DFT results

Formula, Symmetry, Case, Theory, Theoretical band gap [eV], experimental value
ScIn₂GaO₆, R3, -, r²SCANh, 3.6, -
In3Al2N2P3, R3m, at 2.5 GPa, LAK, 0.0, -
MnP-type PtGe, Pnma, "(001) biaxial strain, ε = +1.6%", LDA, 0.0, "unstrained PtGe (B31, Pnma): band gap 0 eV (a metal, no gap)"
PtNiGe₂, Pmc2₁, "(001) biaxial strain, ε = -0.8%", PBE, 0.0, -